vdW-DF2 predicts that Al2ScN3 (No. 156) ([1-100] axis strained uniaxially by +3%) has an electron effective mass m* of 0.79 m_0. DFT-LDA gives Cu3Sn (No. 187) (at the lattice parameters of Au3Sn) a density of electronic states g(E) within roughly 0.2 eV on either side of the Fermi level of 0.369 states/eV per atom and a Fermi velocity averaged over the Fermi surface of 9.566 10⁵ m/s. DFT (PBEsol) gives In2GaAlO6 (No. 8) a heat of formation of -2.0 eV per atom. DFT (PBEsol) predicts that Au3InSn4 (No. 164) ((11-20)-plane biaxial strain: -2.25%) has a calculated band gap of 0.0 eV. DFT (PBE) predicts that SrFeNO2 (No. 123) ((001)-plane biaxial strain: -2%) has a magnetic moment per atom of 0.4 μB per atom. AM05+SOC gives ThPb3 (No. 221) (remark: doubtful) a density of electronic states g(E) within roughly 0.2 eV on either side of the Fermi level of 0.867 states/eV per atom and a Fermi velocity averaged over the Fermi surface of 3.837 10⁵ m/s. DFT (PBEsol) gives carbon (C) (No. 148) an isotropic aggregate V_P of 17.11 km/s, a transverse sound velocity v_t of the polycrystalline aggregate of 11.79 km/s and a Debye temperature from elastic constants of 2157 K. In experiments on C (diamond, Fd-3m), the longitudinal speed of sound is 18.5 km/s (natural diamond), the transverse speed of sound is 12300 m/s and the Debye temperature is 2230 K (limit as T approaches 0 K). r2SCAN+rVV10 gives YPbPS (No. 123) ((001)-plane biaxial strain: -4.5%) a density of electronic states g(E) within roughly 0.2 eV on either side of the Fermi level of 0.049 states/eV per atom, an energy difference ΔE with respect to the unstrained lattice of 77.70 meV/atom and a mean biaxial stress (tension positive) of -12.59 GPa. DFT (PBEsol) predicts that HfSi7C8 (No. 6) has a calculated E_g (direct) of 1.831 eV. DFT (PBEsol) gives Zn5S3SeTe (No. 44) ((001)-plane biaxial strain: -0.5%) a volume per atom of 21 A^3/atom. DFT (PBEsol) predicts that WMo7N8 (P-6m2) (-3% uniaxial strain along [1-100], other dimensions held) has an average nearest-neighbor distance of 2.116 Å, a shortest Mo–neighbor distance in the first coordination shell of 2.101 Å and a longest Mo–neighbour distance in the first coordination sphere of 2.208 Å. SevenNet-0+D3(BJ) (machine-learned potential) predicts that YScAl2O6 (No. 14) (remark: without LO-TO splitting) has a maximum zone-center phonon frequency (no LO-TO splitting) of 820 cm⁻¹.